Formula	Symmetry	Theory	Result
Zn$_{3}$BiI$_{3}$	No. 6	DFT-PBEsol	calculated minimum direct band gap 0.250 eV
HfPt$_{2}$S$_{2}$Se$_{4}$	No. 8	optB88-vdW	electron band mass 0.39 m0